Q: What does DFT-HSE06 give for CdAl2GeAs4 [I-42m]?
A: The calculated band gap is 1.8 eV.

Q: What does r²SCAN+rVV10 give for Zn2OSe [P21]?
A: The calculated band gap is 1.0 eV.

Task: estimate the r²SCAN+U result for TiSi<sub>2</sub>O<sub>5</sub> [P-1, No. 2].
Answer: calculated band gap 1.2 eV

Q: What does r²SCAN+rVV10 give for VPbCsSe<sub>4</sub> [P2<sub>1</sub>/c, No. 14]?
A: The calculated band gap is 1.5 eV.